compound	case	method	remark	(+1/-1) thermodynamic transition level below the conduction band edge [eV]	E_c − E(+1/-1), both charge states taken after any downhill hop [eV]
H at an interstitial site in low-density amorphous InGaZnO4, ρ = 5.53 g cm⁻³	average over sites	HISS	a learned potential made the glass; not checked against measurements; some of its traps are shallow in r2SCAN, and may ionise in a larger cell	-0.21	-0.24